antiperovskite ZnMn3N by r2SCAN -> near-Fermi-level density of states (DOS, window half-width ≈ 0.2 eV) 0.345 states/eV per atom, DOS spin polarization near E_F -56.18 %, largest atomic spin magnetic moment 3.275 μB; vs experiment: ordered moment = 0.617 μB (cubic, for Mn, 4.2 K, Mn I site)
HfTiCN [I-4m2, #119] by r2SCAN+SOC -> near-Fermi-level density of states (DOS, window half-width ≈ 0.2 eV) 0.291 states/eV per atom
Ga3InN3As [P3m1, #156] by HSE06 -> near-Fermi-level density of states (DOS, window half-width ≈ 0.2 eV) 0.050 states/eV per atom
AgCaSi3 [I4mm, #107] by PBEsol -> near-Fermi-level density of states (DOS, window half-width ≈ 0.2 eV) 0.220 states/eV per atom, directionally averaged bare plasma frequency 5.565 eV, ħω_p,ab 6.566 eV, c-axis Drude plasma frequency 2.587 eV, direction-averaged resistivity scaling figure of merit (ρ_0λ) 16.75 10⁻¹⁶ Ω m², basal-plane ρλ 12.45 10⁻¹⁶ Ω m²
ZnCu2Sc3 [P4/mmm, #123], [110] axis strained by +1%, remaining dimensions unchanged by r2SCAN+D3(BJ)-ATM -> near-Fermi-level density of states (DOS, window half-width ≈ 0.2 eV) 0.625 states/eV per atom, total energy per atom referenced to zero strain 0.912 meV atom⁻¹, uniaxial stress σ (positive in tension) 1.605 GPa
InLa3S [Pm-3m, #221] by SCAN -> near-Fermi-level density of states (DOS, window half-width ≈ 0.2 eV) 0.560 states/eV per atom
AlCu2Ti [Fm-3m, #225], [110] axis strained by +3%, remaining dimensions unchanged by HISS -> near-Fermi-level density of states (DOS, window half-width ≈ 0.2 eV) 0.335 states/eV per atom, Fermi velocity averaged over the Fermi surface 6.531 10⁵ m/s, total energy per atom referenced to zero strain 9.355 meV atom⁻¹, uniaxial stress σ (positive in tension) 7.149 GPa
Al2In2PSb3 [R3m, #160] by optB86b-vdW -> near-Fermi-level density of states (DOS, window half-width ≈ 0.2 eV) 0.049 states/eV per atom
GaHf2N [R3m, #160] by OFR2 -> near-Fermi-level density of states (DOS, window half-width ≈ 0.2 eV) 0.330 states/eV per atom, Fermi velocity averaged over the Fermi surface 5.364 10⁵ m/s
ReTaS3Se [P3m1, #156] by HSE06+D3(BJ) -> near-Fermi-level density of states (DOS, window half-width ≈ 0.2 eV) 0.533 states/eV per atom, Hill-averaged shear modulus G_H 24.89 GPa, Hill-averaged Young's modulus 66.10 GPa, stiffness matrix element C11 147.5 GPa, stiffness matrix element C12 119.4 GPa, stiffness matrix element C13 -0.09 GPa
ZrMg2N2 [P-3m1, #164], [0001] axis strained by -3%, remaining dimensions unchanged by PBEsol -> near-Fermi-level density of states (DOS, window half-width ≈ 0.2 eV) 0.247 states/eV per atom, total energy per atom referenced to zero strain 8.486 meV atom⁻¹, uniaxial stress σ (positive in tension) -6.897 GPa
ZnLiRbF6 [P312, #149], uniaxial strain ε = -0.75% along [0001] by LDA (remark: doubtful: the average over energy may be far from the value at the Fermi level itself, and can even change the other way) -> near-Fermi-level density of states (DOS, window half-width ≈ 0.2 eV) 1.234 states/eV per atom
K2Rb3CsAs2 [P3m1, #156], uniaxial strain ε = -1% along [0001] by LDA -> near-Fermi-level density of states (DOS, window half-width ≈ 0.2 eV) 0.617 states/eV per atom
Al2Cu3La [P6/mmm, #191] by rev-vdW-DF2 (remark: doubtful) -> near-Fermi-level density of states (DOS, window half-width ≈ 0.2 eV) 0.530 states/eV per atom
W2Ta [Cmmm, #65] by v2-sregTM -> near-Fermi-level density of states (DOS, window half-width ≈ 0.2 eV) 0.438 states/eV per atom
AgPt2Ti [I4/mmm, #139] by HSEsol -> near-Fermi-level density of states (DOS, window half-width ≈ 0.2 eV) 0.338 states/eV per atom, Fermi velocity averaged over the Fermi surface 6.223 10⁵ m/s